[r²SCAN] cubic TaNiIrAl (space group F-43m): interband part of Im ε(ω) at a photon energy of 3 eV = 13, interband part of Im ε(ω) at a photon energy of 5 eV = 12
[r²SCAN] tetragonal VW3Cr4 (space group P4/mmm): interband part of Im ε(ω) at a photon energy of 0.5 eV = 41, interband part of Im ε(ω) at a photon energy of 0.75 eV = 27, interband part of Im ε(ω) at a photon energy of 1 eV = 30, interband part of Im ε(ω) at a photon energy of 1.25 eV = 32, interband part of Im ε(ω) at a photon energy of 1.5 eV = 35, interband part of Im ε(ω) at a photon energy of 2 eV = 35
[r²SCAN] hexagonal Nb3AlB8 (space group P6/mmm): interband part of Im ε(ω) at a photon energy of 0.5 eV = 72, interband part of Im ε(ω) at a photon energy of 0.75 eV = 53, interband part of Im ε(ω) at a photon energy of 1 eV = 32, interband part of Im ε(ω) at a photon energy of 1.25 eV = 30, interband part of Im ε(ω) at a photon energy of 1.5 eV = 26, interband part of Im ε(ω) at a photon energy of 2 eV = 20
[r²SCAN] monoclinic Sc2Pt2Si (space group C2/c): interband part of Im ε(ω) at a photon energy of 3 eV = 11, interband part of Im ε(ω) at a photon energy of 5 eV = 9.7
[r2SCAN+rVV10] monoclinic Nb2NiSe2S4 (space group C2/m): interband part of Im ε(ω) at a photon energy of 3 eV = 7.8, interband part of Im ε(ω) at a photon energy of 5 eV = 9.6
[r2SCAN+rVV10] hexagonal Ba2AgAuSb2 (space group P-6m2): interband part of Im ε(ω) at a photon energy of 0.5 eV = 8.9, interband part of Im ε(ω) at a photon energy of 0.75 eV = 4.9, interband part of Im ε(ω) at a photon energy of 1 eV = 4.5, interband part of Im ε(ω) at a photon energy of 1.25 eV = 4.4, interband part of Im ε(ω) at a photon energy of 1.5 eV = 5.4, interband part of Im ε(ω) at a photon energy of 2 eV = 22
[r²SCAN] orthorhombic NbVW (space group Cmme): interband part of Im ε(ω) at a photon energy of 3 eV = 19, interband part of Im ε(ω) at a photon energy of 5 eV = 17
[r²SCAN] tetragonal TiNb14Al (space group P4/mmm): interband part of Im ε(ω) at a photon energy of 0.5 eV = 100, interband part of Im ε(ω) at a photon energy of 0.75 eV = 69, interband part of Im ε(ω) at a photon energy of 1 eV = 57, interband part of Im ε(ω) at a photon energy of 1.25 eV = 38, interband part of Im ε(ω) at a photon energy of 1.5 eV = 28, interband part of Im ε(ω) at a photon energy of 2 eV = 18
[r²SCAN] orthorhombic Ba2LaIn3 (space group Cmmm): interband part of Im ε(ω) at a photon energy of 0.5 eV = 71, interband part of Im ε(ω) at a photon energy of 0.75 eV = 34, interband part of Im ε(ω) at a photon energy of 1 eV = 24, interband part of Im ε(ω) at a photon energy of 1.25 eV = 27, interband part of Im ε(ω) at a photon energy of 1.5 eV = 28, interband part of Im ε(ω) at a photon energy of 2 eV = 19
[r²SCAN] La3Ni2 (space group R-3c): interband part of Im ε(ω) at a photon energy of 0.5 eV = 84, interband part of Im ε(ω) at a photon energy of 0.75 eV = 58, interband part of Im ε(ω) at a photon energy of 1 eV = 39, interband part of Im ε(ω) at a photon energy of 1.25 eV = 30, interband part of Im ε(ω) at a photon energy of 1.5 eV = 26, interband part of Im ε(ω) at a photon energy of 2 eV = 20
[r²SCAN] tetragonal MgPt2Au (space group P4/mmm): interband part of Im ε(ω) at a photon energy of 3 eV = 12, interband part of Im ε(ω) at a photon energy of 5 eV = 6.6
[r²SCAN] cubic Ni3VTe4 (space group P-43m): interband part of Im ε(ω) at a photon energy of 3 eV = 9.6, interband part of Im ε(ω) at a photon energy of 5 eV = 8.1
[r²SCAN] monoclinic PtCu2Ga2 (space group C2/m): interband part of Im ε(ω) at a photon energy of 3 eV = 12, interband part of Im ε(ω) at a photon energy of 5 eV = 9.7
[r²SCAN] BaAu2Ge2 (space group P4/nmm): interband part of Im ε(ω) at a photon energy of 0.5 eV = 61, interband part of Im ε(ω) at a photon energy of 0.75 eV = 37, interband part of Im ε(ω) at a photon energy of 1 eV = 19, interband part of Im ε(ω) at a photon energy of 1.25 eV = 20, interband part of Im ε(ω) at a photon energy of 1.5 eV = 18, interband part of Im ε(ω) at a photon energy of 2 eV = 13
[r²SCAN] orthorhombic Mg3Al2 (space group Cmmm): interband part of Im ε(ω) at a photon energy of 0.5 eV = 123, interband part of Im ε(ω) at a photon energy of 0.75 eV = 67, interband part of Im ε(ω) at a photon energy of 1 eV = 48, interband part of Im ε(ω) at a photon energy of 1.25 eV = 33, interband part of Im ε(ω) at a photon energy of 1.5 eV = 23, interband part of Im ε(ω) at a photon energy of 2 eV = 14
[r²SCAN] hexagonal Sc3Pd2Ag3 (space group P-62m): interband part of Im ε(ω) at a photon energy of 0.5 eV = 87, interband part of Im ε(ω) at a photon energy of 0.75 eV = 42, interband part of Im ε(ω) at a photon energy of 1 eV = 30, interband part of Im ε(ω) at a photon energy of 1.25 eV = 20, interband part of Im ε(ω) at a photon energy of 1.5 eV = 23, interband part of Im ε(ω) at a photon energy of 2 eV = 14
[r²SCAN] rhombohedral BaPb3 (space group R-3m): interband part of Im ε(ω) at a photon energy of 0.5 eV = 93, interband part of Im ε(ω) at a photon energy of 0.75 eV = 59, interband part of Im ε(ω) at a photon energy of 1 eV = 40, interband part of Im ε(ω) at a photon energy of 1.25 eV = 30, interband part of Im ε(ω) at a photon energy of 1.5 eV = 26, interband part of Im ε(ω) at a photon energy of 2 eV = 19
[r²SCAN] MgNi2Ga5 (space group Immm): interband part of Im ε(ω) at a photon energy of 3 eV = 20, interband part of Im ε(ω) at a photon energy of 5 eV = 7.5
[r²SCAN] cubic TiMnRhIr (space group F-43m): interband part of Im ε(ω) at a photon energy of 0.5 eV = 48, interband part of Im ε(ω) at a photon energy of 0.75 eV = 45, interband part of Im ε(ω) at a photon energy of 1 eV = 43, interband part of Im ε(ω) at a photon energy of 1.25 eV = 32, interband part of Im ε(ω) at a photon energy of 1.5 eV = 33, interband part of Im ε(ω) at a photon energy of 2 eV = 22
[r²SCAN] tetragonal Nb5Pd4P4 (space group I4/m): interband part of Im ε(ω) at a photon energy of 3 eV = 16, interband part of Im ε(ω) at a photon energy of 5 eV = 10
[r²SCAN] cubic V6IrAl (space group Pm-3): interband part of Im ε(ω) at a photon energy of 0.5 eV = 110, interband part of Im ε(ω) at a photon energy of 0.75 eV = 63, interband part of Im ε(ω) at a photon energy of 1 eV = 59, interband part of Im ε(ω) at a photon energy of 1.25 eV = 58, interband part of Im ε(ω) at a photon energy of 1.5 eV = 49, interband part of Im ε(ω) at a photon energy of 2 eV = 30
[r²SCAN] orthorhombic NbW4Mo3 (space group Pmmm): interband part of Im ε(ω) at a photon energy of 3 eV = 23, interband part of Im ε(ω) at a photon energy of 5 eV = 25
[r²SCAN] orthorhombic Y6Zn5Sn (space group Cmmm): interband part of Im ε(ω) at a photon energy of 3 eV = 13, interband part of Im ε(ω) at a photon energy of 5 eV = 5.1
[r²SCAN] Zn4Al5 (space group I4/mmm): interband part of Im ε(ω) at a photon energy of 0.5 eV = 75, interband part of Im ε(ω) at a photon energy of 0.75 eV = 44, interband part of Im ε(ω) at a photon energy of 1 eV = 17, interband part of Im ε(ω) at a photon energy of 1.25 eV = 9.7, interband part of Im ε(ω) at a photon energy of 1.5 eV = 8.8, interband part of Im ε(ω) at a photon energy of 2 eV = 38